Calculated properties

r2SCAN+rVV10 gives a surface Ga atom (bonded to 3 N, and to Cl of the adsorbate; 0.2 Å below the adsorbate-free surface's top heavy atom; one of 2 alike) beside reacted SiCl4 (split into Cl3Si (on Ga and N) and Cl (on Ga)) on bare GaN(10-10) (coverage 1.01 per nm²) (remark: other products may be lower) a shortest Ga–N bond length of 1.81 Å, a longest Ga–N bond length of 1.92 Å and a Ga–Cl(ads) bond length of 2.41 Å.